First-principles data

detailed balance with unit sticking on r2SCAN+rVV10//rev-vdW-DF2 gives adsorbed Al(CH3)2Cl on Mo(110) (remark: the same calculation in rev-vdW-DF2 missed its lab check on binding energies; some starts fell apart, so it may be short-lived) a log₁₀ of the desorption rate coefficient in s⁻¹ at 200 °C of -5.9, a log₁₀ of the desorption rate coefficient in s⁻¹ at 300 °C of -1.7 and a log₁₀ of the desorption rate coefficient in s⁻¹ at 400 °C of 1.2.
detailed balance with unit sticking on rev-vdW-DF2 predicts that SiF3CH3 adsorbed on Ru(0001) (remark: this method missed its lab check on binding energies) has a log₁₀ of the desorption rate coefficient in s⁻¹ at 200 °C of 12.7, a log₁₀ of the desorption rate coefficient in s⁻¹ at 300 °C of 13.0 and a log₁₀ of the desorption rate coefficient in s⁻¹ at 400 °C of 13.2.